{"compound": "bare Cu(111)", "system": "reaction C4H9S* + NH3 → BuSH + NH2* at a full inhibitor layer of butanethiol (bound by BuSH → C4H9S* + ½ H2; 6.1 per nm²), 1.48 nm² cell", "method": "r²SCAN+rVV10", "H–S separation at the saddle point for the bond that forms [Å]": 1.42, "d_TS(N–H) of the bond cleaved in the reaction [Å]": 1.71, "smallest of the 3 scissile sulfur–copper bond distances at the transition state [Å]": 2.37, "longest sulfur–copper distance in the transition state among the 3 such bonds broken in the reaction [Å]": 3.09, "minimum possible magnitude of the transition state's imaginary frequency [cm^-1]": 160, "zero-point energy of the transition state less that of the separated reactants [eV]": -0.03}